Simulation summary

| Formula | Symmetry | System | Theory | Result |
|---|---|---|---|---|
| Ga6RhY2 | P-3 | neutral Rh-on-Y antisite (Rh_Y), supercell size: 27 atoms | WC | electronic density of states near the Fermi level (within about 0.4 eV) 0.477 states/eV per atom |
| InAl3PAs3 | R3m | Ti substituting for In, 1 in 4 | vdW-DF-cx | calculated widest DOS gap near the Fermi level EF 0.854 eV; calculated energy gap between occupied and unoccupied states 0.000 eV |
| Ga2Ag3Sr(110) surface | C2/m | 8.2 Å thin film | HSEsol | E_vac − EF 3.30 eV |
| MgV4S8 | F-43m | (001) surface, 9.7 Å film | GGA-PBEsol | surface energy 0.35 J/m2 |
| ordered Zr0.5Ti0.5Te2 | P2/m | Na-for-Zr substitution (Na_Zr), 1 out of 4 | rVV10 | unit-cell parameter a 6.571 angstrom; b 3.939 angstrom; c 6.922 angstrom; mean dopant–neighbour distance over the 6 closest atoms 3.046 angstrom; per-atom volume change ΔV/V0 0.524 % |
| ZrScP2(110) surface | P4/mmm | 7.9 Å thin film | HSE | calculated energy gap 0.00 eV |
| AlGa2InS6 | C2/c | - | GGA-PBEsol | average electron effective mass 0.17 m0 |
| ordered GaAs0.6Sb0.4(100) surface | I-4m2 | 6.2 Å thin film | r²SCAN | surface energy 0.66 J/m2 |